Computed values

Q: What does DFT-r2SCAN give for ZnMg₃O₄ [Pm3̄m]?
A: The bulk elastic modulus is 173 GPa.

Task: estimate the DFT-r2SCAN result for SnSi₁₀N₁₂ [I4̄3m].
Answer: bulk elastic modulus 195 GPa

Task: estimate the DFT-r2SCAN result for delafossite copper scandium oxide [R3̄m].
Answer: bulk elastic modulus 150 GPa

Task: estimate the DFT-r2SCAN result for MoMgO₃ [P1̄].
Answer: bulk elastic modulus 176 GPa